DFT results

[r²SCAN] InGaZnO4 in a low-density amorphous state at 5.24 g/cm³, O atom (bonded to 1 In, 1 Ga and 1 Zn; 2.73 Å from the defect) at interstitial H (charge -1; as a hydroxyl; nearest metals Ga at 2.5 Å, In at 2.6 Å, Zn at 2.8 Å, In at 3.0 Å and In at 3.1 Å) (remark: not checked against measurements; a learned potential made the glass; metals trap two of the electrons, and in HSE06 such forms are almost never as stable as charge +1; without the cell's charged background, about 0.2 eV higher per unit of positive charge; with the core hole its sign may differ): initial-state O 1s binding-energy shift (relative to its element's mean in the defect-free film) = -0.16 eV, initial-state O 1s binding-energy shift (relative to the same atom without the defect) = -0.11 eV
[transition-state theory on optB88-vdW//r2SCAN+rVV10] bare (100) face of TiN, tricarbonyl(trimethylenemethane)ruthenium adsorbed on a full inhibitor layer of butylphosphonic acid (bound by BuPO3H2 → PC4H10O3* + ½ H2; 5.6 per nm²), less one molecule per cell,, surface cell area 1.78 nm² (remark: not checked against measurements; with estimated vibrations): log10 of the rate constant of molecular desorption in s⁻¹ (150 °C) = 10.6, log10 of the rate constant of molecular desorption in s⁻¹ (250 °C) = 12.0, log10 of the rate constant of molecular desorption in s⁻¹ (350 °C) = 12.9
[r2SCAN+rVV10//rev-vdW-DF2] the reaction Ru(tmm)(CO)2* → Ru(tmm)(CO)* + CO* on Ru(0001), tmm: trimethylenemethane (remark: this method puts whole depositions too far uphill): reaction energy (each species adsorbed separately) = -0.47 eV
[PBEsol (partly with r2SCAN force constants) + T-matrix] AlSb in F-43m, N on Sb's site, neutral (remark: not checked against measurements): resonant phonon-scattering frequency = 2.9 THz
[PBE0-D3(BJ)//ωB97X-D3(BJ)] reaction MoF2(OH)(g) + e⁻ → MoF2⁻(g) + OH(g) (remark: not checked against measurements; a ground state's spin is unsure): thermochemical threshold energy at 0 K = 2.96 eV
[CCSD(T)//ωB97X-D3(BJ)] gaseous SiFI2, name: fluorodiiodosilyl radical: adiabatic ionization energy = 7.51 eV
[transition-state theory on rev-vdW-DF2//r2SCAN+rVV10] 2×1 reconstruction of the clean Si(001) surface, reaction SbH3(g) → SbH2* + H* (dissociative adsorption) at neighbouring atoms of two dimers in one row (bare Si and bare Si), 2.36 nm² supercell (remark: r2SCAN+rVV10 missed its lab check on barriers; a state with two lone dangling bonds may have a lower, spin-polarized form): log10 of the rate of crossing the barrier in s⁻¹ (from the gas at 1 Torr, per free site, 800 °C) = 4.3, log10 of the rate of crossing the barrier in s⁻¹ (from the gas at 1 Torr, per free site, 1000 °C) = 4.0
[r2SCAN on HSE06 geometries] α-Al2O3, point defect Fe_i, charge +3, spin 1/2, about Ci symmetry, nucleus: O with 1 Fe at 1.89 Å and 4 Al at 1.90 to 2.14 Å, 1.89 Å from the atom with the most spin, mean of 2 alike (remark: the sign means little, as η is near 1): quadrupole coupling eQVzz/h of ¹⁷O = -3.10 MHz
[r2SCAN + spin-orbit coupling] α-Mg (remark: not checked against measurements): product ρλ of resistivity and mean free path (constant mean free path, along a) = 10.9 ×10⁻¹⁶ Ω m², product ρλ of resistivity and mean free path (constant mean free path, along c) = 9.71 ×10⁻¹⁶ Ω m², product ρλ of resistivity and mean free path (constant mean free path, averaged over directions) = 10.5 ×10⁻¹⁶ Ω m²
[harmonic transition-state theory on r2SCAN+rVV10//rev-vdW-DF2] the reaction AlH(N(CH3)3)* → AlH* + N(CH3)3* on Pt(111) (remark: the same calculation in rev-vdW-DF2 missed its lab check on barriers): log10 of the backward rate constant in s⁻¹ (300 °C, per site at unit coverages) = 4.6
[HSE06-D3(BJ)//r2SCAN+rVV10] OH-terminated amorphous SiO2 (4.1 OH nm⁻²), reaction O-[C4H12NSi]* + HfCp(OMe)3 → O-Hf(C5H5)(OMe)2* + [C4H12NSi]OMe (HfCp(OMe)3 = (cyclopentadienyl)trimethoxohafnium) at a full inhibitor layer of bis(dimethylamino)dimethylsilane (bound by SiMe2(NMe2)2 + H* → SiC4H12N* + C2H7N; 2.1 per nm²), less one molecule per cell,, surface cell area 1.45 nm² (remark: not checked against measurements; one patch of a glass that a learned potential made; the reference layer relaxed to a lower form; the slab has a lower form): reaction energy (from the separated reactants to the adsorbed products) = -0.05 eV, reaction energy (from the separated reactants to the separated products) = -0.04 eV
[LC-ωPBE-D3(BJ)/SMD//B3LYP-D4] the aqueous cleavage of the Si-Si bond of SiF2-Si on an edge of a ten-atom cage cut from silicon and capped with H, as on a (100) face (a cluster model of silicon) by HF, 3 further explicit waters, etchant at 1 mol/L, associative path (remark: this method missed its lab check): Gibbs energy of the reactant complex relative to the separated reactants (25 °C) = 34.2 kJ/mol, Gibbs energy of the intermediate relative to the separated reactants (adduct, 25 °C) = 20.9 kJ/mol, Gibbs energy of the second transition state relative to the separated reactants (Si-Si breaks and 2 H transfers, 25 °C) = 85.6 kJ/mol, Gibbs energy of the product complex relative to the separated reactants (25 °C) = -60.1 kJ/mol
[HSE06 ΔSCF on r2SCAN geometries] amorphous In-Zn-O with In:Zn = 1:3, O atom (neighbours Zn at 2.05 Å (which has 4 O), Zn at 2.05 Å (4 O), Zn at 2.13 Å (3 O), In at 2.16 Å (5 O); 1.91 Å from the defect) at an O vacancy (charge 0; the missing O was bonded to 1 In and 3 Zn; nearest metals Zn at 1.4 Å, Zn at 1.8 Å, In at 2.0 Å, Zn at 2.5 Å and Zn at 3.1 Å) (remark: not checked against measurements; a learned potential made the glass; the structure isn't a minimum in HSE06): core-level O 1s binding-energy shift (relative to its element's mean in the defect-free film) = -0.18 eV
[rev-vdW-DF2//r2SCAN+rVV10] bulk ZnCl2 crystal in Pna21, etch reaction ZnCl2(s) + CH3OH(g) → ZnCl(OCH3)(g) + HCl(g) (remark: only r2SCAN+rVV10 has a lab check's verdict): overall reaction energy per atom removed = 2.26 eV
[PBEsol on r2SCAN+rVV10 geometries] anatase TiO2, (100) film at +2% biaxial strain, space group Imma, the ideal anatase cell's axes (remark: not checked against measurements): mean Born effective charge of Ti along a = 6.75 e, mean Born effective charge of Ti along b = 6.26 e, mean Born effective charge of Ti along c = 5.69 e, mean Born effective charge of O along a = -3.38 e, mean Born effective charge of O along b = -3.13 e, mean Born effective charge of O along c = -2.84 e
[detailed balance with unit sticking on RPBE//rev-vdW-DF2] surface-bound Al(CH3CH(CH2)CH3)Cl2 on Al3Ta (110), Al-terminated (remark: the same calculation in rev-vdW-DF2 missed its lab check on binding energies): log10 of the desorption rate constant in s⁻¹ (200 °C) = 8.6, log10 of the desorption rate constant in s⁻¹ (300 °C) = 10.2, log10 of the desorption rate constant in s⁻¹ (400 °C) = 11.3
[PBEsol on r2SCAN+rVV10 geometries] rock-salt-structured MgO with Mg-site Be substitution (4 in 16 f.u.), lowest arrangement found, stress-free, space group Pmn21, pseudocubic axes a ≤ b ≤ c (remark: this method missed its lab check): optical permittivity along a = 3.12, optical permittivity along b = 3.12, optical permittivity along c = 3.13
[PBEsol] CaPd2Al3 in P6/mmm, r2SCAN lattice parameters and atomic positions: ballistic conductance per area (across the (0001) plane) = 0.496 ×10¹⁵ S/m², ballistic conductance per area (across the (10-10) plane) = 0.368 ×10¹⁵ S/m², ballistic conductance per area (across the (11-20) plane) = 0.362 ×10¹⁵ S/m², ballistic conductance per area (across the (10-11) plane) = 0.501 ×10¹⁵ S/m²
[B3LYP-D4/C-PCM] the second transition state in the aqueous cleavage of the Si-N bond of Si(NH2)2F-NHSiH3 (a cluster model of silicon nitride) by HF, 1 further explicit water, etchant at 1 mol/L, associative path; at this point: 2 H transfers: Si-N distance (bond to the leaving group) = 1.851 Å, magnitude of the imaginary frequency = 617 cm-1
[HSE06] lithium- and hafnium-codoped wurtzite AlN, with 4.17% and 8.33% of cation sites occupied, respectively, zero pressure, one Al42Hf4Li2N48 SQS, single-domain state (remark: not checked against measurements): piezoelectric constant e33 = 1.86 C/m², piezoelectric constant e31 = -0.64 C/m², piezoelectric constant e15 = -0.30 C/m², piezoelectric constant e31,f of a clamped film = -1.35 C/m²
[r²SCAN] Ti2AlN in P6_3/mmc, point defect Cu_i (remark: not checked against measurements): solution energy (against bulk Cu) = 1.11 eV
[transition-state theory on optB88-vdW//r2SCAN+rVV10 (no better than guessing on published processes)] bare Mo(110) versus amorphous SiO2 with 4.1 Si-CH3 per nm², initial uptake of MoCl5 after the inhibitor aniline (100 Pa; a layer with a one-molecule gap in each cell wherever it stays), gas-phase precursor at a pressure of 10 Pa (remark: r2SCAN+rVV10 missed its lab check on sticking probabilities; first steps on ideal surfaces, not a film's selectivity; one patch of a glass that a learned potential made; the limits are for a further step that takes 1 s or no time; the slab may have a lower form; this approach missed its lab check on selectivity; uptake on Mo(110) may be too high; uptake on methylated SiO2 is rough): lower limit of log10 of the uptake rate on Mo(110) over that on methylated SiO2 (250 °C) = 17.0, lower limit of log10 of the uptake rate on Mo(110) over that on methylated SiO2 (400 °C) = 14.4, lower limit of log10 of the uptake rate on Mo(110) over that on methylated SiO2 (550 °C) = 12.6, upper limit of log10 of the uptake rate on Mo(110) over that on methylated SiO2 (250 °C) = 20.6, upper limit of log10 of the uptake rate on Mo(110) over that on methylated SiO2 (400 °C) = 17.2, upper limit of log10 of the uptake rate on Mo(110) over that on methylated SiO2 (550 °C) = 15.0
[CCSD(T)//ωB97X-D3(BJ)] gas-phase ion-pair formation e⁻ + Hf(NH2)(NMe2) → Hf(NMe2)⁺ + NH2⁻ + e⁻ (remark: not checked against measurements; spin-contaminated): thermochemical threshold energy at 0 K = 9.68 eV
[ωB97M-V/SMD//B3LYP-D4] aqueous cleavage of the Ge-O bond of Ge(GeH3)3-OH (a cluster model of germanium) by HF with H3O⁺, 3 more waters included explicitly, 1 mol dm⁻³ etchant with its components already associated, proceeds associatively (remark: this method missed its lab check): electronic energy of the reactant complex relative to the separated reactants = -63.1 kJ/mol, electronic energy of the first transition state relative to the separated reactants (Ge-F forms and H transfer) = -53.3 kJ/mol, electronic energy of the intermediate relative to the separated reactants (adduct) = -60.5 kJ/mol, electronic energy of the second transition state relative to the separated reactants (Ge-O breaks and H transfer) = -56.9 kJ/mol, electronic energy of the product complex relative to the separated reactants = -73.0 kJ/mol